protonolysis reaction TaBr5 + (CH3)3CNH2 → Ta((CH3)3CNH)Br4 + HBr in the gas phase / ωB97X-D3(BJ) / Ta-Br distance (reacting bond in the first reactant): 2.46 Å / Ta-Br Mayer bond order (reacting bond in the first reactant): 1.15 / Hirshfeld charge on the Ta in the first reactant: 0.48 e / H-N distance (reacting bond in the second reactant): 1.02 Å / H-N Mayer bond order (reacting bond in the second reactant): 0.99
reactant adduct in the vapor-phase protolysis step Ta(CH3O)2Br3 + CH3OH → Ta(CH3O)3Br2 + HBr, multiplicity: singlet / ωB97X-D3(BJ) / Ta-Br distance (bond that the reaction breaks): 2.56 Å / Ta-Br Mayer bond order (bond that the reaction breaks): 0.87 / H-O distance (bond that the reaction breaks): 0.97 Å / H-O Mayer bond order (bond that the reaction breaks): 0.91 / Ta-O distance (bond that the reaction forms): 2.29 Å / Ta-O Mayer bond order (bond that the reaction forms): 0.37
reaction of TaBr2I3 with HI to form TaBrI4 and HBr in the gas phase / ωB97X-D3(BJ) / Ta-Br distance (reacting bond in the first reactant): 2.46 Å / Ta-Br Mayer bond order (reacting bond in the first reactant): 1.16 / Hirshfeld charge on the Ta in the first reactant: 0.39 e / H-I distance (reacting bond in the second reactant): 1.61 Å / H-I Mayer bond order (reacting bond in the second reactant): 0.99